Calculated properties

Within PBEsol, CuAu3 (Pm-3m) ([110], [001] shear strain component = +3.6%) (remark: without LO-TO splitting) is found to have a top optical phonon of 174 cm-1.
PdSrSb (P63/mmc) was studied in HSE06, where its density of states within about 0.2 eV of the Fermi level equals 0.629 states/eV per atom.